Simulation summary

ordered ZnS0.5Se0.5 (P3m1, No. 156) was studied in DFT (PBE), where its average electron effective mass equals 0.14 mₑ.
Within r2SCAN meta-GGA, CdZrO3 (R3c) is found to have an average electron effective mass of 0.42 mₑ.
Within mBJ, ordered Sn0.5Ge0.5S2 (P-3m1, No. 164) (+2.25% shear strain between [11-20] and [0001]) (remark: doubtful) is found to have an average electron effective mass of 0.51 mₑ.
Within DFT (PBE), TlGaSeTe (Fmmm) (+2% uniaxial strain along [100]) is found to have an average electron effective mass of 0.48 mₑ.
Within DFT (PBE), BGaIn2P4 (Pm, No. 6) (+1.5% shear strain between [010] and [001]) (remark: doubtful: the gap is so narrow that the bands may be inverted) is found to have an average electron effective mass of 0.14 mₑ.
Within DFT (PBEsol), ordered Hf0.75Zr0.25O2 (Pmm2, No. 25) (+0.75% biaxial strain in the (100) plane) (remark: doubtful: the result may have an error that comes from the set-up or the analysis) is found to have an average electron effective mass of 0.96 mₑ.
Within PW91, GaN2Y (R-3m, No. 166) is found to have an average electron effective mass of 0.42 mₑ.
Within DFT-LDA, Cd5S3Se2 (R3m) (+2% biaxial strain in the (0001) plane) is found to have an average electron effective mass of 0.06 mₑ.